Calculated properties

At the TASK level, Al2AsSb in Pmm2 shows a direction-averaged hole mass mh (harmonic mean) of 0.298 m_0.